Calculated properties

formula, space group, theory, remark, enthalpy of formation [eV atom⁻¹]
Zn₂InAl₃O₈, "Cm, No. 8", DFT (PBEsol), -, -2.35
ordered Zr₀.₇₅Ti₀.₂₅S₂, "Pmm2, No. 25", DFT-LDA, -, -1.43
ordered Sn₀.₂₅Si₀.₂₅Ge₀.₅, "P4̄m2, No. 115", DFT (PBE), -, 0.07
CuPt-ordered GaP₀.₅As₀.₅, "R3m, No. 160", MACE-MPA-0+D3(BJ) (machine-learned potential), -, -0.36
AgSn₈Sb, "C222, No. 21", DFT (PBE), -, 0.09
Li₂PbSiO₄, "Pmmm, No. 47", PBE+D3, doubtful: it includes the strain energy of another functional's geometry, -1.74
HfWSi₄, "Amm2, No. 38", PBE+rVV10L, doubtful: it includes the strain energy of another functional's geometry, -0.24
Hg4Te3Se, P-43m, PET-OMAD-S (machine-learned potential), -, -0.14